First-principles data

Task: estimate the r²SCAN, with a whole hole result for hexagonal Pr3Lu3CrSbTe in P-6 (element: Cr, hole: whole) (remark: may be 1 to 2 eV off in a magnet with no gap).
Answer: Cr K-edge energy at the first inflection point (full core hole) 5992.8 eV, position of the first Cr K-edge XANES peak (full core hole) 5993.6 eV and Cr K-edge XAS energy at maximum intensity, E_max (FCH) 6007.6 eV